{"compound": "Si on Hf's site near the interface of HfO2/SiO2 on Si(001)", "system": "depth 1.9 Å into a-HfO2 from the second SiO2–HfO2 interface (interface 3), bonded to 6 O", "method": "hybrid DFT (HSE06)", "remark": "one site in one model", "total spin magnetization in charge state 0 [Bohr magnetons]": 0.00, "shortest interatomic distance from the Si atom to a bonded neighbour, O, charge state 0 [Å]": 1.610, "IAO partial charge on Si (charge state 0) [e]": 1.74}
{"compound": "N on C's site with added H near the interface of nitrided SiO2 on the polar faces of 4H-SiC", "system": "interface 1 of nitrided SiO2 on Si-face 4H-SiC (0001), 6.4 Å into the 4H-SiC", "method": "hybrid DFT (HSE06)", "remark": "one site in one model; its depth differs with its charge", "total spin magnetization in charge state +2 [Bohr magnetons]": 0.00}
{"compound": "Pt on Si's site with added H near the interface of SiO2 on Si0.75Ge0.25(001) strained to Si", "system": "Si0.75Ge0.25 side of interface 1, d = 3.4 Å", "method": "hybrid DFT (HSE06)", "remark": "one site in one model", "total spin magnetization in charge state -2 [Bohr magnetons]": 1, "highest Hirshfeld atomic spin density, on Pt, q = -2 [Bohr magnetons]": 0.24}